crystal; system; method; remark; pair interaction energy at an interatomic distance of 1 Å [eV]; pair interaction energy at an interatomic distance of 1.1 Å [eV]; pair interaction energy at an interatomic distance of 1.2 Å [eV]; pair interaction energy at an interatomic distance of 1.3 Å [eV]; pair interaction energy at an interatomic distance of 1.4 Å [eV]; pair interaction energy at an interatomic distance of 1.5 Å [eV]
pair of neutral Se and W atoms in vacuum; lowest electronic state found, relative to the separate atoms; scalar-relativistic Hartree-Fock; "not checked against measurements; lacks spin-orbit coupling, which matters here"; 201.6; 130.8; 86.08; 56.61; 36.32; 22.97